Computed values

r2SCAN, of the electrons alone, at long wavelengths run on WO3 in No. 161 finished: Δn = 0.136, refractive index = 2.306 [experiment: WO3 (P21/c): size of the birefringence = 0.42 (single crystal, 298 K, maximum birefringence, modified Chaulnes method), refractive index = 2.5 (single crystal, 298 K, mean of principal indices, modified Chaulnes method)]
GGA-PBEsol run on PbLa4Ti4O15 in No. 165 finished: mass density = 6.85 g/cm^3
Boltzmann equation in r2SCAN run on HgZnTe2 in R3m, temperature: 300 finished: orientation-averaged phonon thermal conductivity at 300 K from r²SCAN Boltzmann transport calculations = 1.67 W/m·K, r2SCAN BTE phonon thermal conductivity κ_ph in the direction of poorest heat conduction at 300 K = 1.30 W/m·K, max/min LTC anisotropy at 300 K (DFT-r2SCAN + BTE) = 1.42, mean ratio of phonon line width to phonon frequency at 300 K (DFT-BTE, r2SCAN) = 4.95 %, relative coherence contribution to the lattice thermal conductivity at 300 K (BTE, r2SCAN) = 4.27 %
r2SCAN+U run on K2FeAlO4 in No. 82 finished: maximum local magnetic moment = 3.79 Bohr magnetons, μ_0M_s = 0.00 T, energy of the lowest non-ferromagnetic order relative to the ferromagnetic state = -3 meV per magnetic atom
HSE run on Y3InN4 in No. 139 finished: hole Fermi surface complexity factor (HSE06) = 6.4, smallest principal hole effective mass (HSE06) = 0.33 m0, HSE06 hole effective mass along the heaviest direction = 18.17 m0, minimum same-k energy spacing between the topmost valence band and the next near the valence band maximum in HSE06 = 0.00 eV, assured hole Fermi surface complexity factor (HSE06) = 4.7, assured DOS mass m_d* for holes from HSE06 = 1.68 m0
r²SCAN run on Sc4TiO8 in No. 8 finished: ε_s = 24.3
r²SCAN run on NaSrLaZn3O6 in No. 33 finished: mass density = 5.64 g/cm^3, decomposition energy ΔE_d (compound minus competing phases) = 25 meV atom⁻¹, cohesive energy per atom = 4.61 eV atom⁻¹
r2SCAN+rVV10 run on Zr2Nb4In in No. 65 finished: net spin moment = 0.00 Bohr magnetons per atom
GGA-PBEsol run on In2Pb in P-3m1 finished: average volume per atom = 27.3 Å^3/atom
G0W0@r2SCAN run on low-temperature triclinic IrTe2 finished: hot-electron lifetime at 2 eV (G0W0) = 11.9 fs, G0W0 electron inelastic scattering length at 2 eV = 5.3 nm, G0W0 electron inelastic scattering length at 5 eV = 1.6 nm, inelastic lifetime τ of 2 eV holes in the G0W0 approximation = 5.2 fs, inelastic mean free path (IMFP) of 2 eV holes from G₀W₀ = 0.9 nm
vdW-DF-cx run on ScSbO3 in No. 148 finished: net spin moment = 0.00 Bohr magnetons per atom
r²SCAN run on Ti3Ge in Cmcm, (041) surface finished: γ_surf = 1.84 J m-2